DFT results

Calculations on the reaction SiH2I2* → SiHI2* + H* on Si-terminated PtSi(011) (axes b < a < c) precovered with 3.8 CH3 per nm² (1.58 nm² cell) with harmonic transition-state theory on rev-vdW-DF2 (remark: this method missed its lab check on clean surfaces' barriers; any barrier to entering the layer is left out) yield a log10(s_r) at 300 °C, with s_r the reactive sticking coefficient without blocking by the layer of -1.6.

With optB88-vdW//rev-vdW-DF2, we obtain for the reaction CH3CH2CH2* → CH3CH2CH* + H* on Al-terminated D023-ZrAl3(110) (remark: the same calculation in rev-vdW-DF2 missed its lab check) an activation barrier relative to the adsorbed reactant of 1.35 eV.

With transition-state theory on PBEsol with r2SCAN+rVV10's prefactor, we obtain for an adsorbed Ir monomer on compressively strained Ag(111) (3%, biaxial) (remark: not checked against measurements; functionals disagree on its spin) a single-path hopping rate in the most favourable direction at 25 °C of 3.6e+10 s⁻¹.

With harmonic transition-state theory on r2SCAN+rVV10//rev-vdW-DF2, we obtain for the reaction AlCpI2* → AlI2* + (Cp)* on Al-terminated Ni2Al3(10-11) (remark: the same calculation in rev-vdW-DF2 missed its lab check on barriers; an adsorbate's ring lies on the surface, and has nearly left its metal) a log10 of the forward rate constant in s⁻¹ at 200 °C of 8.3, a log10 of the forward rate constant in s⁻¹ at 300 °C of 9.2 and a log10 of the forward rate constant in s⁻¹ at 400 °C of 9.8.

Calculations on the silicon–hydrogen complex (Si_{Ga}–Hᵢ) in 3C-gallium(III) phosphide (charge 0, C3v symmetry, local vibrational mode: the highest of 4, mainly a stretch of Si-H) with DFT-r2SCAN yield a harmonic vibrational frequency of 1827 cm^-1, a vibrational wavenumber in the harmonic approximation using a cell with 64 sites and a single k point of 1857 cm^-1, a harmonic vibrational frequency of the deuterated defect (H → D) of 1309 cm^-1 and a harmonic wavenumber for ²⁸Si → ³⁰Si isotopic substitution at the Si atom of the defect of 1826 cm^-1.

Calculations on a free-standing (100) film of 6 cation layers cut from polar orthorhombic (Pca21) ZrO2 (polar axis c, 1×2 cell, bare, doped with 1 Sn for Zr per 51 Å² cell, dopants in the second cation layer) with LDA on r2SCAN+rVV10 geometries (remark: not checked against measurements) yield a solution energy (taking up rutile SnO2 and giving off monoclinic ZrO2) of 0.215 eV per Sn and a change in vacuum-level discontinuity on dopant incorporation (surface near the dopants minus remote surface) of 0.18 eV.

With BEEF-vdW on rev-vdW-DF2 geometries, we obtain for an ordered monolayer of the phosphonic acid C10H6F17O3P (R-PO(OH)2 → RPO3H* + ½ H2, R = 1H,1H,2H,2H-perfluorodecyl) on bare RuAl(110) (3.19 molecules per nm², 2 per cell) (remark: not checked against measurements; r2SCAN+rVV10's magnetism here may be an artefact) a grafting energy per molecule from the vapour onto the ungrafted surface (favourable when negative) of -2.39 eV and a WF of the uncoated surface of 4.91 eV.

Calculations on randomly distributed substitutional Ta on Ti sites in TiN (titanium mononitride) [Fm-3m] (defect-to-lattice-site ratio 12.0:100, corresponding to 24% of the titanium positions) with DFT-PBEsol yield a density of states at the Fermi level of 0.44 states/(eV atom).

Calculations on an O atom (in C6H15O3Ti; bonded to C and Ti, and to Ga of the surface) of the adsorbed product of the step O-Ti(OiPr)3* + H2O → O-Ti(OH)(OiPr)2* + iPrOH (earlier: Ti(OiPr)4 binds at O-H and loses OiPr as iPrOH) on a-InGaZnO₄ (6.9 OH/nm²) (adsorbate coverage of 0.86 per nm²) with PBEsol ΔSCF on r2SCAN+rVV10 geometries (remark: its lab check passed, but had no case like this; one small patch, and a learned potential made the glass; the surface is metastable, as it has a lower form; the product may have lower forms) yield a binding energy E_b of the oxygen 1s level with respect to the vacuum level of the surface without adsorbates (calibrated to one measured line) of 536.56 eV and a ΔBE(O 1s) vs. the substrate peak of 1.91 eV.

Calculations on an O atom (bonded to 3 Al at 1.77 to 1.82 Å; 2.2 Å from the defect's centre; 2.8 Å into the amorphous Al2O3 from the interface) at an O vacancy (charge 0; 2.6 Å into the amorphous Al2O3 from the interface) in a stack of amorphous Al₂O₃/amorphous SiO₂ heterostructure with r2SCAN ΔSCF on HSE06 geometries (remark: atoms' shifts narrowly missed their lab check; one small model of the interface) yield an O 1s binding energy shift relative to the average inside the defect-free amorphous Al₂O₃ of 0.61 eV.

With HSE06 on r2SCAN geometries, we obtain for an In atom (bonded to 6 O at 2.13 to 2.37 Å) in amorphous In-Ga-Zn oxide (In:Ga:Zn = 2:1:2) (defect-free, quenched sample 7) (remark: such values missed their lab check, which had only other elements; a learned potential made the glass) a C_Q(¹¹⁵In) of 157 MHz.

Calculations on the gallium–lithium complex (Ga_{Mg}–Li_{Mg}) in rock salt magnesia (charge +1, spin 1/2, about Cs symmetry, nucleus: O with 5 Mg at 2.14 to 2.22 Å and 1 Li at 2.31 Å, with the most spin) with DFT-HSE06 (remark: HSE06, which gave the structure, may spread the hole too far) yield a PAW-sphere p spin population of the atom of 0.551 electrons.

Calculations on the first transition state in the aqueous cleavage of the Si-C bond of Si(OH)-CH2 at a corner of the cage Si4(CH2)6, whose other corners bear H (a cluster model of SiC) by OH⁻ (3 further explicit waters, etchant at 1 mol/L, associative path; at this point: Si-O forms) with ωB97M-V/SMD//B3LYP-D4 yield a bond order (Wiberg) of the Si–C linkage to the departing fragment of 0.80, an IAO-derived charge of the silicon center of 1.52 e, an intrinsic atomic orbital (IAO) charge of the departing carbon of -1.08 e and a Si-O WBO (bond being formed) of 0.23.

With DFT-r2SCAN, we obtain for the oxygen–hydrogen complex (O_{S}–Hᵢ) in molybdenite (molybdenum(IV) sulfide) [P6₃/mmc] (2H phase, experimental lattice parameters, 0 charge state, Cs symmetry) a H–O bond length at the defect of 0.975 angstrom and a net spin magnetic moment of 1 μ_B.

Calculations on the (10-10) surface of ZrB2 [P6/mmm] (AlB2-type structure, 16.5 Å slab, relaxed in the 1×1 cell, cut between atomic planes 0.91 Å apart, with B outermost on one side and Zr on the other, on the side cut with Zr outermost, for the outermost Zr atom) with DFT-r2SCAN (remark: r2SCAN probably overstates the clean faces' magnetism) yield a vertical shift from the bulk lattice site (positive towards the vacuum) of -0.06 angstrom, a magnitude of the lateral shift from the unrelaxed bulk position of 0.00 angstrom, a Bader charge of 1.29 e and a shortest zirconium-boron distance of 2.493 angstrom.

Calculations on PH₃ adsorbed on hydroxylated α-Al₂O₃(1-102), with 4.1 terminal OH and 4.1 bridging OH per nm² (molecular adsorption, coverage 0.82 nm⁻²) with ωB97M-V//r2SCAN+rVV10 (remark: not checked against measurements) yield an adsorption energy E_ads (negative = exothermic) of -0.95 eV.